First-principles data

compound & symmetry & system & method & N LVM energy (lowest of 3 modes, fixed host) [meV] & second-lowest of the three local vibrational mode energies of N (host atoms fixed) [meV] & highest vibrational mode energy ħω of N (host atoms fixed) [meV] \\
\hline
TiSi$_{2}$ & Cmcm & bound N–vacancy pair, with the vacancy on the Ti site,, 3 Si and 1 Ti around the nitrogen atom & r2SCAN & 53 & 82 & 90 \\